First-principles data

Compound	Space group	Case	Method	Remark	Result
SrCuPb	I4_1md, #109	-	GGA-PBEsol	-	cell volume per atom 27.0 A^3/atom
Zn2ScNO2	Cmc2_1, #36	-	HSE06 hybrid DFT	-	lowest optical phonon frequency at Γ (imaginary shown as negative) 124.2 cm⁻¹
ordered Mg0.8Cd0.2Se	R3m, #160	-	r2SCAN meta-GGA	-	heat of formation -1.32 eV/atom
MgHgS2	I-42d	-	PBEsol+D3(BJ)	-	heat of formation -0.93 eV/atom
β-TiBr3	-	-	DFT-LDA	doubtful: the average over energy may be far from the value at the Fermi level itself, and can even change the other way	N(E) within ~0.2 eV of EF 1.408 states/eV per atom
In2GaN3	P-3m1, #164	+2% biaxial strain in the (0001) plane	GFN1-xTB (tight binding)	-	total energy per atom referenced to zero strain 6.260 meV per atom; mean in-plane stress σ∥ (positive = tensile) 3.685 GPa
CuAgZn2	Fm-3m, #225	-	PET-OMAD-S (machine-learned potential)	-	Voigt–Reuss–Hill shear modulus 22.86 GPa; Hill-averaged Young's modulus 64.37 GPa; elastic modulus C11 119.4 GPa; elastic modulus C12 115.0 GPa; elastic modulus C44 66.05 GPa; Poisson's ratio (Voigt–Reuss–Hill average) 0.408
NbPd2	I4/mmm, #139	-	SCAN	-	N(E) within ~0.2 eV of EF 0.507 states/eV per atom; mean magnitude of the group velocity on the Fermi surface 4.246 10⁵ m/s